otherwise H-covered Si(001)-2×1, reaction GeH4(g) → GeH3* + H* (dissociative adsorption) at neighbouring atoms of two dimers in one row (bare Si and bare Si), 2.36 nm² cell / r2SCAN+rVV10 (remark: the saddle may be that of another motion) / ZPE correction to the activation barrier, relative to the adsorbed state -0.01 eV / zero-point correction to ETS, with the separated reactants as the zero of energy -0.02 eV
α-cristobalite SiO2(101) with 4.9 single silanols per nm², reaction O-SiMe2(NMe2)* + H2O → O-SiMe(NMe2)(OH)* + CH4 (co-reactant's ligand exchange; following O-H* + SiMe2(NMe2)2 → O-SiMe2(NMe2)* + HNMe2; the grafted Si is bonded to one O of the surface), 1.63 nm² cell / r2SCAN+rVV10 / ZPE correction to the activation barrier, relative to the adsorbed state -0.10 eV / zero-point correction to ETS, with the separated reactants as the zero of energy 0.01 eV / zero-point energy correction to the adsorption energy before reaction 0.11 eV / ΔZPE of reaction (separated reactants → separated products) 0.07 eV